Calculated properties

AMSET without the carriers' screening of phonons (r2SCAN's bands fitted to HSE06's, with spin-orbit coupling) gives 1T-SnSe2 (P-3m1) a μ<sub>n</sub> at 900 K from AMSET of 29 cm² V⁻¹ s⁻¹, a (S²σ)_max (n-type, T = 900 K, AMSET) of 27.8 μW/(cm K²), an n-type Seebeck coefficient S (10¹⁹ cm⁻³, 900 K, AMSET) of -435 μV K⁻¹, a ZT at optimal n-type doping (T = 900 K, assumed κ<sub>L</sub>) of 1.33, an AMSET-calculated n-type mobility at 900 K along the axis with the second-highest mobility of 32 cm² V⁻¹ s⁻¹ and an inverse electron lifetime due to polar phonons in the impurity-free crystal at 900 K of 160.9 per ps.

AMSET without the carriers' screening of phonons (r2SCAN's bands fitted to HSE06's, with spin-orbit coupling) gives perovskite LaZrO<sub>2</sub>N a μ<sub>n</sub> at 900 K from AMSET of 6 cm² V⁻¹ s⁻¹, a (S²σ)_max (n-type, T = 900 K, AMSET) of 6.0 μW/(cm K²), an n-type Seebeck coefficient S (10¹⁹ cm⁻³, 900 K, AMSET) of -373 μV K⁻¹, a ZT at optimal n-type doping (T = 900 K, assumed κ<sub>L</sub>) of 0.30, an AMSET-calculated n-type mobility at 900 K along the axis with the second-highest mobility of 4 cm² V⁻¹ s⁻¹ and an inverse electron lifetime due to polar phonons in the impurity-free crystal at 900 K of 453.9 per ps.